hydroxylated wurtzite ZnO(0001) with 5.6 bridging OH per nm², after adsorbing 7.4 HCl per nm² (lateral cell area of 1.08 nm²) was studied in r2SCAN+rVV10 (remark: a rebuilt layer, which a real surface needn't reach; from a provisional projection; the polar slab has an unscreened field), where its mean H-O ICOHP for added H bonded to 1 O equals -9.62 eV and its mean H-O bond order (ICOBI) for added H bonded to 1 O equals 0.78.
Within r2SCAN+rVV10, HCl-adsorbed a-InGaZnO₄ (0.9 HCl/nm², initially bare surface) (lateral cell area of 1.16 nm²) (remark: from a provisional projection; one patch of a glass that a learned potential made) is found to have a mean H-O ICOHP for added H bonded to 1 O of -9.13 eV and a mean H-O bond order (ICOBI) for added H bonded to 1 O of 0.75.
HCl/hydroxylated m-HfO₂(001), θ(HCl) = 7.6 nm⁻², bridging OH before adsorption 7.6 nm⁻² (lateral cell area of 1.05 nm²) was studied in r2SCAN+rVV10 (remark: from a provisional projection), where its mean H-O ICOHP for added H bonded to 1 O equals -9.11 eV and its mean H-O bond order (ICOBI) for added H bonded to 1 O equals 0.75.
hydroxylated anatase TiO₂(001) with 4.7 × 10¹⁴ terminal OH cm⁻² and 6.2 × 10¹⁴ adsorbed HF cm⁻² (lateral cell area of 1.28 nm²) was studied in r2SCAN+rVV10 (remark: a rebuilt layer, which a real surface needn't reach; from a provisional projection), where its mean H-O ICOHP for added H bonded to 1 O equals -9.02 eV and its mean H-O bond order (ICOBI) for added H bonded to 1 O equals 0.73.
Within r2SCAN+rVV10, an initially bare α-MoO₃(010) slab carrying 7.0 adsorbed HF per nm² (lateral cell area of 1.29 nm²) (remark: a rebuilt layer, which a real surface needn't reach; from a provisional projection; the slab may be too thin) is found to have a mean H-O ICOHP for added H bonded to 1 O of -8.91 eV and a mean H-O bond order (ICOBI) for added H bonded to 1 O of 0.70.
Within r2SCAN+rVV10, a rearranged, otherwise clean β-Ga₂O₃(010) slab with HF adsorbed at an areal density of 15.3 nm⁻² (lateral cell area of 1.37 nm²) (remark: a rebuilt layer, which a real surface needn't reach; from a provisional projection) is found to have a mean H-O ICOHP for added H bonded to 1 O of -9.00 eV and a mean H-O bond order (ICOBI) for added H bonded to 1 O of 0.72.
Within r2SCAN+rVV10, a reorganized amorphous SiO₂ surface with free OH sites after HCl adsorption to a coverage of 5.5 nm⁻² (lateral cell area of 1.45 nm²) (remark: a rebuilt layer, which a real surface needn't reach; from a provisional projection; one patch of a glass that a learned potential made) is found to have a mean H-O ICOHP for added H bonded to 1 O of -8.55 eV and a mean H-O bond order (ICOBI) for added H bonded to 1 O of 0.69.
Within r2SCAN+rVV10, an initially bare α-Al₂O₃(0001) slab carrying 2.9 adsorbed HCl per nm² (lateral cell area of 1.37 nm²) (remark: from a provisional projection) is found to have a mean H-O ICOHP for added H bonded to 1 O of -9.00 eV and a mean H-O bond order (ICOBI) for added H bonded to 1 O of 0.76.